Cu3Au7 (C2/m) by r2SCAN → volume 16 Å³/atom
CdAlBiTe (R3m) by r2SCAN+rVV10 → volume 33 Å³/atom